{"compound": "[Fe(H2O)6]³⁺ dissolved in water", "system": "octahedral structure, 2S + 1 = 6", "method": "B3LYP-D4/C-PCM with no outer waters", "shortest bond length from Fe to water [Å]": 2.031, "longest bond length from Fe to water [Å]": 2.036}